When trigonal TiMoN in P31m is calculated with r²SCAN, the ρab (phonon-limited, 300 K) is 65.36 μΩ·cm, the ρc (phonon-limited, 300 K) is 34.60 μΩ·cm, the λep is 0.446 and the electronic mean free path at T = 300 K is 3.572 nm.
When hexagonal ZrPdIn in P6₃/mmc is calculated with PBEsol, the Debye temperature ΘD from the average sound velocity is 289.0 K.